Simulation summary

Q: What does DFT-LDA give for Fe5Ga intermetallic [No. 65] ((001)-plane biaxial strain: +1.6%)?
A: The net magnetization is 1.83 μ_B/atom.

Task: estimate the HSE06 hybrid DFT result for Pd2PtIn3 intermetallic [No. 164] (remark: without LO-TO splitting).
Answer: top zone-centre optical mode 155 cm⁻¹

Q: What does vdW-DF2 give for the indium aluminum gallium selenide In2AlGaSe4 [No. 5]?
A: The effective mass of electrons is 0.38 m0.

Task: estimate the HSEsol result for tetragonal scheelite BVO.
Answer: calculated lowest direct bandgap 3.385 eV